| Compound | Space group | Case | Functional | Result |
|---|---|---|---|---|
| MgScAu2Si2 | P-6m2 | - | MACE-MPA-0 (machine-learned potential) | lowest Γ-point phonon frequency excluding acoustic modes (imaginary reported as negative) 68.69 1/cm |
| ZrTiPbN2 | Cmcm | - | hybrid DFT (HSE06) | lowest Γ-point phonon frequency excluding acoustic modes (imaginary reported as negative) -28.02 1/cm |
| GaPbIO6 | P312 | - | DFT (r2SCAN) | lowest Γ-point phonon frequency excluding acoustic modes (imaginary reported as negative) 78.98 1/cm; relative permittivity εr (electronic contribution, averaged over directions) 4.128; directionally averaged long-wavelength refractive index 2.032 |
| NaRhSSe | R3m | - | N12 | lowest Γ-point phonon frequency excluding acoustic modes (imaginary reported as negative) 105.4 1/cm |
| LaCdGa2Al | I-4m2 | - | DFT-PBEsol | lowest Γ-point phonon frequency excluding acoustic modes (imaginary reported as negative) 54.56 1/cm; phonon-limited basal-plane resistivity at 300 K 32.66 micro-ohm cm; c-axis ρe-ph at 300 K 24.79 micro-ohm cm; electron-phonon coupling parameter 0.413; electron mean free path at 300 K 6.704 nm |
| Cu2Al2SeSTe2 | C2 | - | DFT-PBEsol | lowest Γ-point phonon frequency excluding acoustic modes (imaginary reported as negative) 57.03 1/cm |
| Sr2MgAlIn2 | Cm | - | DFT-PBEsol | lowest Γ-point phonon frequency excluding acoustic modes (imaginary reported as negative) 65.04 1/cm |
| Al2NP | R3m | external pressure of 10 GPa | DFT (r2SCAN) | lowest Γ-point phonon frequency excluding acoustic modes (imaginary reported as negative) 156.7 1/cm |